Simulation summary

Compound & Space group & Functional & Lead of parallel spins over the best other order [meV per magnetic atom] \\
\hline
monoclinic Mn₂O₃ & C2/c, monoclinic & r²SCAN+U+rVV10 & -32 \\
tetragonal MnSbO₄ & I4₁md, tetragonal & r²SCAN+rVV10 & 24.5 \\